Nb4VC2N3 (Amm2), neutral Vac(V) center, 50-atom supercell; DFT (r2SCAN); density of states within about 0.4 eV of the Fermi level 0.443 states/eV per atom
Pb4SnSSe4 (R3m), Cl(S) center, 1/4 substitution; PET-OMAD-S (machine-learned potential); substitution energy -0.4 eV
ordered Hf0.5Ti1.5VTa2C5 (Pm); MACE-MPA-0 (machine-learned potential); bulk modulus 306 GPa
W4Ru6NiPt (P1); MACE-MPA-0 (machine-learned potential); shear modulus (Hill average) 92.46 GPa; Young's modulus (Hill average) 247.8 GPa; highest zone-centre vibration of the computed cell 164.3 cm⁻¹; energy of mixing from W2Ru3Ni and W2Ru3Pt in the Cm structure -2.963 meV/atom; Poisson's ratio (Hill average) 0.340; longitudinal speed of sound in a polycrystal 5.028 km/s
LiO3 (lithium ozonide) (Imm2); HISS; density of states within about 0.2 eV of the Fermi level 0.131 states/eV per atom
Sc3As2S (Immm), (001) surface, 11.3 Å film; r2SCAN+rVV10; theoretical band gap 0.0 eV
ZrNi2Si2 (I4/mmm), vanadium replacing silicon, 1/10 substitution; r2SCAN+rVV10+SOC; substitution energy 2.9 eV
WPO5 (C2/c), As(O) center (site 2 of 3), 1/20 substitution; hybrid DFT (HSE06) (remark: doubtful: the cells may differ in a second way, such as a distortion that only some of them made, so their differences needn't come from the stated change); density of states within about 0.4 eV of the Fermi level 0.201 states/eV per atom
NiCu5Al2 (P4/mmm), neutral Cu-on-Al antisite (next to 8 Cu and 4 Ni), 32-atom cell; DFT (r2SCAN); density of states within about 0.4 eV of the Fermi level 0.363 states/eV per atom
L12 Ni3Fe (Pm-3m), Bi(Ni) center, 1/24 substitution; AM05; density of states within about 0.4 eV of the Fermi level 0.986 states/eV per atom; spin polarisation near the Fermi level -62.34 %; largest spin moment on one atom 2.868 μB
HfWN (P3m1); DFT-PBEsol; density of states within about 0.4 eV of the Fermi level 0.352 states/eV per atom
SnS (stannous sulfide) (I4/m), (100) face, slab thickness = 16.6 Å; hybrid DFT (HSE06); theoretical band gap 1.8 eV [observed: bulk SnS (orthorhombic, Pnma): band gap 1.08 eV (single crystal, 300 K, indirect, optical absorption)]